Task: estimate the r²SCAN result for AlMgZr2 in No. 139.
Answer: basal-plane ρλ 9.035 10⁻¹⁶ Ω m² and ρλ product along [001] 24.30 10⁻¹⁶ Ω m²

Q: What does MACE-MPA-0+D3(BJ) (machine-learned potential) give for YSc2InN4 in R3m?
A: The second-order elastic constant C44 is 116.4 GPa, the Poisson's ratio (Hill) is 0.226, the isotropic aggregate V_P is 7.703 km/s, the speed of sound (shear waves, polycrystal) is 4.584 km/s and the Debye temperature Θ_D from the average sound velocity is 653.5 K.

Task: estimate the PBEsol result for AuTa4 in No. 87 (+2% biaxial (110) strain at constant perpendicular cell length).
Answer: wavenumber of the lowest-lying optical phonon at the Brillouin zone centre (negative if imaginary) 90.86 cm-1

Task: estimate the r²SCAN result for HfTi2SiO8 in Imm2.
Answer: average volume per atom 10.2 Å³ per atom

Task: estimate the PBEsol result for Hf2N6Ti3Zr in No. 12 (-0.8% [100] uniaxial strain) (remark: without LO-TO splitting).
Answer: highest optical phonon frequency at Γ 561 cm-1

Q: What does HSE06 give for ordered Hg0.5Zn0.5Se in No. 33?
A: The hole effective mass (harmonic mean over directions) is 0.215 m0.

Task: estimate the revTPSS result for L12 trititanium aluminide in No. 221.
Answer: mean density of states in a window of roughly ±0.2 eV centred on E_F 0.967 states/eV per atom

Task: estimate the HSE06 result for MnAu4 in I4/m.
Answer: average volume per atom 17.3 Å³ per atom